DFT results

DFT (LDA) gives NiCoGeSi3 (space group R3m, no. 160) (remark: doubtful: it includes the strain energy of another functional's geometry) a formation energy per atom of -0.44 eV/atom. DFT-r2SCAN gives Zr3Sn (space group P63/mmc) a formation energy per atom of -0.39 eV/atom. DFT (LDA) gives SnTiSr3O7 (space group I4mm, no. 107) (remark: doubtful: it includes the strain energy of another functional's geometry) a formation energy per atom of -3.11 eV/atom. rev-vdW-DF2 predicts that VSSe (space group Cm, no. 8) has a formation energy per atom of -0.88 eV/atom. DFT (LDA) gives Ni7Mo (space group Fm-3m, no. 225) (remark: doubtful) a formation energy per atom of 0.01 eV/atom. OFR2 gives CrMnRh4Al2 (space group P4/mmm) a formation energy per atom of -0.63 eV/atom. DFT-r2SCAN gives V3WC2N2 (space group P-6m2, no. 187) (remark: doubtful) a formation energy per atom of -0.61 eV/atom. DFT-PBEsol predicts that Cu4RhNb (space group F-43m, no. 216) has a formation energy per atom of -0.13 eV/atom.